{"compound": "amorphous HfO2 with 6.7 OH per nm²", "system": "reaction O-[C6H11]* + MoO2Cl2 → O-MoOCl2(O[C6H11])* at a full inhibitor layer of 3-hexyne (bound by hexyne + H* → C6H11*; 2.5 per nm²), less one molecule per cell,, 1.19 nm² cell", "method": "optB88-vdW//r2SCAN+rVV10", "remark": "not checked against measurements; one patch of a glass that a learned potential made", "E(adsorbed products) − E(separated reactants) [eV]": -0.76}